Simulation summary

We ran r2SCAN on CsCl-type PdCa (space group Pm-3m) (remark: doubtful) and found that its electron-phonon coupling strength λ is 0.130.

We ran PBEsol on rock-salt ZrC (space group Fm-3m) (-1.5% uniaxial strain along [110]) and found that its electron-phonon coupling strength λ is 0.170 and its 300 K electron mean free path is 22.85 nm.

We ran PBEsol on alpha-NiS (space group P6₃/mmc) (-0.8% uniaxial strain along [1-100]) and found that its electron-phonon coupling strength λ is 0.765 and its 300 K electron mean free path is 3.078 nm.

We ran PBEsol on fluorite-type Ga₂Pt (at 6 GPa) (remark: doubtful) and found that its electron-phonon coupling strength λ is 0.681.

When C15 Rh₂Y is calculated with PBEsol, the electron-phonon coupling strength λ is 0.266 and the 300 K electron mean free path is 6.688 nm.

When fcc Ag is calculated with PBEsol, the electron-phonon coupling strength λ is 0.122 and the 300 K electron mean free path is 52.61 nm. Measurements on Ag (Fm-3m) find an electron–phonon coupling constant of 0.11 (tunnelling).

We ran PBEsol on NaCl-type SY (+2% uniaxial strain along [110]) (remark: doubtful) and found that its electron-phonon coupling strength λ is 0.612.

We ran PBEsol on MgSc (space group Pm3̄m) (on the lattice of ScAg) and found that its electron-phonon coupling strength λ is 0.372 and its 300 K electron mean free path is 3.530 nm.

When Pt (space group Fm3̄m) is calculated with PBEsol, the electron-phonon coupling strength λ is 0.549 and the 300 K electron mean free path is 5.878 nm. When it is measured, the electron–phonon coupling constant is 0.6 (empirical, from tunnelling, Tc and specific heat).

We ran r2SCAN on K (space group Im-3m) and found that its electron-phonon coupling strength λ is 0.099 and its 300 K electron mean free path is 68.30 nm. Experimentally, it has an electron–phonon coupling constant of 0.13 (empirical, from tunnelling, Tc and specific heat).

When N₂TaW (space group Imm2) is calculated with r2SCAN, the electron-phonon coupling strength λ is 0.731 and the 300 K electron mean free path is 4.413 nm.

We ran PBEsol on O1-LiS₂Ti (+1.6% biaxial strain in the (11-20) plane) and found that its electron-phonon coupling strength λ is 0.734 and its 300 K electron mean free path is 1.836 nm.